Calculated properties

| compound | case | theory | remark | result |
|---|---|---|---|---|
| a free-standing (100) film of 6 cation layers cut from polar orthorhombic (Pca21) HfO2 | polar axis c, 1×2 cell, bare, doped with 1 La for Hf and 1 F for O per 51 Å² cell, dopants in the middle layers | r2SCAN+rVV10 | not checked against measurements | mean change on doping in the bond vectors of cation layer 1 (counted from the surface, mean of both faces) 0.10 Å; mean change on doping in the bond vectors of cation layer 2 (counted from the surface, mean of both faces) 0.14 Å; mean change on doping in the bond vectors of cation layer 3 (counted from the surface, mean of both faces) 0.17 Å |
| slab model of the monoclinic Hf₀.₅Zr₀.₅O₂ (1̄11) surface (P21/c, free-standing, 6 cation layers) | Hf/Zr alternating planes, non-passivated, 1 Mg_Hf and 1 V_O in each 44 Å² cell, dopants placed in the second cation layer | r2SCAN+rVV10 | not checked against measurements; includes a move of the O vacancy to the surface | mean change on doping in the bond vectors of cation layer 1 (counted from the face near the dopants) 0.81 Å; mean change on doping in the bond vectors of cation layer 2 (counted from the face near the dopants) 0.34 Å; mean change on doping in the bond vectors of cation layer 3 (counted from the face near the dopants) 0.15 Å; mean change on doping in the bond vectors of cation layer 4 (counted from the face near the dopants) 0.07 Å; mean change on doping in the bond vectors of cation layer 5 (counted from the face near the dopants) 0.04 Å; mean change on doping in the bond vectors of cation layer 6 (counted from the face near the dopants) 0.03 Å |
| vacuum-separated Hf₀.₅Zr₀.₅O₂ (100) slab containing 6 cation planes and constructed from the non-centrosymmetric orthorhombic structure (space group Pca2_1) | polar along c, Hf and Zr alternating plane by plane, 1×2 supercell, clean, 2 Sc replacing Hf and 1 missing O per 51 Å² cell, dopants placed in the surface cation layer of the face that had the lower vacuum level prior to doping | r2SCAN+rVV10 | not checked against measurements | mean change on doping in the bond vectors of cation layer 1 (counted from the face with the higher vacuum level before doping) 0.00 Å; mean change on doping in the bond vectors of cation layer 2 (counted from the face with the higher vacuum level before doping) 0.01 Å; mean change on doping in the bond vectors of cation layer 3 (counted from the face with the higher vacuum level before doping) 0.01 Å; mean change on doping in the bond vectors of cation layer 4 (counted from the face with the higher vacuum level before doping) 0.03 Å; mean change on doping in the bond vectors of cation layer 5 (counted from the face with the higher vacuum level before doping) 0.11 Å; mean change on doping in the bond vectors of cation layer 6 (counted from the face with the higher vacuum level before doping) 0.51 Å |
| slab model of the monoclinic Hf₀.₅Zr₀.₅O₂ (1̄11) surface (P21/c, free-standing, 6 cation layers) | Hf and Zr in alternate planes, bare, doped with 2 N for O and 1 O vacancy per 44 Å² cell, dopants in the outermost cation layer | r2SCAN+rVV10 | not checked against measurements | mean change on doping in the bond vectors of cation layer 1 (counted from the face near the dopants) 0.41 Å; mean change on doping in the bond vectors of cation layer 2 (counted from the face near the dopants) 0.07 Å; mean change on doping in the bond vectors of cation layer 3 (counted from the face near the dopants) 0.02 Å; mean change on doping in the bond vectors of cation layer 4 (counted from the face near the dopants) 0.01 Å; mean change on doping in the bond vectors of cation layer 5 (counted from the face near the dopants) 0.00 Å; mean change on doping in the bond vectors of cation layer 6 (counted from the face near the dopants) 0.00 Å |
| free-standing (001) slab of antipolar orthorhombic (Pbca) Hf₀.₅Zr₀.₅O₂ with 6 cation layers | hkl for a, b, c = 10.0, 5.2, 5.1 Å, Hf and Zr on alternating planes, no adsorbates, 2 Y_Hf and 1 V_O in each 53 Å² surface cell, dopants in cation layer 1 | r2SCAN+rVV10 | not checked against measurements; includes a lasting rearrangement of the host | mean change on doping in the bond vectors of cation layer 1 (counted from the face near the dopants) 0.74 Å; mean change on doping in the bond vectors of cation layer 2 (counted from the face near the dopants) 0.33 Å; mean change on doping in the bond vectors of cation layer 3 (counted from the face near the dopants) 0.12 Å; mean change on doping in the bond vectors of cation layer 4 (counted from the face near the dopants) 0.03 Å; mean change on doping in the bond vectors of cation layer 5 (counted from the face near the dopants) 0.02 Å; mean change on doping in the bond vectors of cation layer 6 (counted from the face near the dopants) 0.01 Å |
| vacuum-separated ZrO₂ (100) slab containing 6 cation planes and constructed from the non-centrosymmetric orthorhombic structure (space group Pca2_1) | polar axis c, 1×2 cell, bare, 1 Ca for Zr and 1 O vacancy per 51 Å² cell, dopants in the middle layers | r2SCAN+rVV10 | not checked against measurements; the doped film is only metastable | mean change on doping in the bond vectors of cation layer 1 (counted from the surface, mean of both faces) 0.21 Å; mean change on doping in the bond vectors of cation layer 2 (counted from the surface, mean of both faces) 0.26 Å; mean change on doping in the bond vectors of cation layer 3 (counted from the surface, mean of both faces) 0.28 Å |
| I41/amd TiO₂ (anatase) as a freestanding (101) slab 6 cation layers thick | 2×1 cell, bare, 2 Nd and 1 V_O per 39 Å² cell with Nd substituted for Ti, dopants in the outermost cation layer | r2SCAN+rVV10 | not checked against measurements | mean change on doping in the bond vectors of cation layer 1 (counted from the face near the dopants) 0.90 Å; mean change on doping in the bond vectors of cation layer 2 (counted from the face near the dopants) 0.29 Å; mean change on doping in the bond vectors of cation layer 3 (counted from the face near the dopants) 0.09 Å; mean change on doping in the bond vectors of cation layer 4 (counted from the face near the dopants) 0.04 Å; mean change on doping in the bond vectors of cation layer 5 (counted from the face near the dopants) 0.02 Å; mean change on doping in the bond vectors of cation layer 6 (counted from the face near the dopants) 0.01 Å |
| unsupported (110) slab of rutile GeO₂ (space group P42/mnm) containing 6 cation layers | 2×1 supercell, non-passivated, 2 Y_Ge and 1 V_O in each 36 Å² cell, dopants placed in the interior (middle) layers | r2SCAN+rVV10 | not checked against measurements | mean change on doping in the bond vectors of cation layer 1 (counted from the surface, mean of both faces) 0.04 Å; mean change on doping in the bond vectors of cation layer 2 (counted from the surface, mean of both faces) 0.08 Å; mean change on doping in the bond vectors of cation layer 3 (counted from the surface, mean of both faces) 0.83 Å |
| a free-standing (001) film of 6 cation layers cut from polar orthorhombic (Pca21) Hf0.5Zr0.5O2 | polar axis c, Hf and Zr in alternate planes, 1×2 cell, with 2 × (OH⁻ added on the positive face and H⁺ added on the negative face), doped with 1 Si for Hf per 53 Å² cell, dopants in the outermost cation layer at the polarization's negative face | r2SCAN+rVV10 | not checked against measurements; includes a lasting rearrangement of the host | mean change on doping in the bond vectors of cation layer 1 (counted from the polarization's positive face) 0.01 Å; mean change on doping in the bond vectors of cation layer 2 (counted from the polarization's positive face) 0.01 Å; mean change on doping in the bond vectors of cation layer 3 (counted from the polarization's positive face) 0.02 Å; mean change on doping in the bond vectors of cation layer 4 (counted from the polarization's positive face) 0.07 Å; mean change on doping in the bond vectors of cation layer 5 (counted from the polarization's positive face) 0.31 Å; mean change on doping in the bond vectors of cation layer 6 (counted from the polarization's positive face) 0.66 Å |
| slab model of the monoclinic HfO₂ (1̄11) surface (P21/c, free-standing, 6 cation layers) | adsorbate-free, 2 Gd substituted for Hf and 1 O removed per 44 Å² cell, Gd one cation layer below the outermost | r2SCAN+rVV10 | not checked against measurements; includes a move of the O vacancy to the surface | mean change on doping in the bond vectors of cation layer 1 (counted from the face near the dopants) 0.80 Å; mean change on doping in the bond vectors of cation layer 2 (counted from the face near the dopants) 0.51 Å; mean change on doping in the bond vectors of cation layer 3 (counted from the face near the dopants) 0.23 Å; mean change on doping in the bond vectors of cation layer 4 (counted from the face near the dopants) 0.11 Å; mean change on doping in the bond vectors of cation layer 5 (counted from the face near the dopants) 0.06 Å; mean change on doping in the bond vectors of cation layer 6 (counted from the face near the dopants) 0.04 Å |
| slab model of the monoclinic ZrO₂ (1̄11) surface (P21/c, free-standing, 6 cation layers) | with 2 H2O taken up on each face, doped with 1 Al for Zr and 1 interstitial H per 44 Å² cell, dopants in the outermost cation layer | r2SCAN+rVV10 | not checked against measurements | mean change on doping in the bond vectors of cation layer 1 (counted from the face near the dopants) 0.34 Å; mean change on doping in the bond vectors of cation layer 2 (counted from the face near the dopants) 0.12 Å; mean change on doping in the bond vectors of cation layer 3 (counted from the face near the dopants) 0.05 Å; mean change on doping in the bond vectors of cation layer 4 (counted from the face near the dopants) 0.03 Å; mean change on doping in the bond vectors of cation layer 5 (counted from the face near the dopants) 0.01 Å; mean change on doping in the bond vectors of cation layer 6 (counted from the face near the dopants) 0.01 Å |
| vacuum-separated ZrO₂ (101) slab containing 6 cation planes and constructed from the tetragonal structure (space group P42/nmc) | indexed on a 3.6 × 3.6 × 5.2 Å cell, with 2 H2O taken up on each face, doped with 1 Sr for Zr and 1 O vacancy per 45 Å² cell, dopants in the outermost cation layer | r2SCAN+rVV10 | not checked against measurements | mean change on doping in the bond vectors of cation layer 1 (counted from the face near the dopants) 0.41 Å; mean change on doping in the bond vectors of cation layer 2 (counted from the face near the dopants) 0.11 Å; mean change on doping in the bond vectors of cation layer 3 (counted from the face near the dopants) 0.04 Å; mean change on doping in the bond vectors of cation layer 4 (counted from the face near the dopants) 0.01 Å; mean change on doping in the bond vectors of cation layer 5 (counted from the face near the dopants) 0.01 Å; mean change on doping in the bond vectors of cation layer 6 (counted from the face near the dopants) 0.00 Å |
| a free-standing (100) film of 6 cation layers cut from polar orthorhombic (Pca21) Hf0.5Zr0.5O2 | polar axis c, Hf and Zr in alternate planes, 1×2 cell, bare, doped with 1 Ti for Hf per 51 Å² cell, dopants in the second cation layer at the face with the lower vacuum level before doping | r2SCAN+rVV10 | not checked against measurements | mean change on doping in the bond vectors of cation layer 1 (counted from the face with the higher vacuum level before doping) 0.01 Å; mean change on doping in the bond vectors of cation layer 2 (counted from the face with the higher vacuum level before doping) 0.01 Å; mean change on doping in the bond vectors of cation layer 3 (counted from the face with the higher vacuum level before doping) 0.02 Å; mean change on doping in the bond vectors of cation layer 4 (counted from the face with the higher vacuum level before doping) 0.05 Å; mean change on doping in the bond vectors of cation layer 5 (counted from the face with the higher vacuum level before doping) 0.16 Å; mean change on doping in the bond vectors of cation layer 6 (counted from the face with the higher vacuum level before doping) 0.11 Å |
| vacuum-separated HfO₂ (101) slab containing 6 cation planes and constructed from the tetragonal structure (space group P42/nmc) | indexed on a 3.6 × 3.6 × 5.2 Å cell, bare, doped with 1 Ta for Hf and 1 N for O per 45 Å² cell, dopants in the middle layers | r2SCAN+rVV10 | not checked against measurements; the doped film is only metastable | mean change on doping in the bond vectors of cation layer 1 (counted from the surface, mean of both faces) 0.03 Å; mean change on doping in the bond vectors of cation layer 2 (counted from the surface, mean of both faces) 0.06 Å; mean change on doping in the bond vectors of cation layer 3 (counted from the surface, mean of both faces) 0.11 Å |
| vacuum-separated Hf₀.₅Zr₀.₅O₂ (001) slab containing 6 cation planes and constructed from the non-centrosymmetric orthorhombic structure (space group Pca2_1) | polarization along c, alternating Hf and Zr planes, 1×2 surface cell, 2 × (OH⁻ on +P, H⁺ on −P), 2 In on Hf sites and 1 O vacancy per 53 Å² cell, dopants mid-film | r2SCAN+rVV10 | not checked against measurements | mean change on doping in the bond vectors of cation layer 1 (counted from the polarization's positive face) 0.03 Å; mean change on doping in the bond vectors of cation layer 2 (counted from the polarization's positive face) 0.04 Å; mean change on doping in the bond vectors of cation layer 3 (counted from the polarization's positive face) 0.17 Å; mean change on doping in the bond vectors of cation layer 4 (counted from the polarization's positive face) 0.31 Å; mean change on doping in the bond vectors of cation layer 5 (counted from the polarization's positive face) 0.50 Å; mean change on doping in the bond vectors of cation layer 6 (counted from the polarization's positive face) 0.48 Å |